DFT results

At the RPBE on r²SCAN geometries level, Nb diffusion via vacancies in cubic RuTi (space group Pm3̄m) (Ti-substitutional, in a pair with V_Ti, rich limits at Δμi = 0 or zero vacancy formation energy, whichever is reached first, without other compounds) (remark: the same calculation in r2SCAN missed its lab check; diffusion in real samples may be far faster) shows an Ea for diffusion, equilibrium cv, Ru-rich of 4.57 eV and an Ea for diffusion, equilibrium cv, Ti-rich of 6.05 eV.
According to r²SCAN on HSE06 geometries, the Al-O pair (Al_Y–Oᵢ) in cubic Y₂O₃ (space group Ia3̄) (charge +1, spin 1/2, on the Y site with 6 O at a mean 2.28 Å, about C1 symmetry, nucleus: O with 3 Y at 2.25 to 2.34 Å and 1 O at 2.52 Å, with the most spin) (remark: this charge is never the stable one; in a test radical the isotropic part was over 25% off the all-electron value) has a ¹⁷O hyperfine coupling (Axx + Ayy + Azz)/3 of -79.8 MHz and an anisotropic ¹⁷O hyperfine coupling constant b (A∥ = a + 2b) of -102 MHz.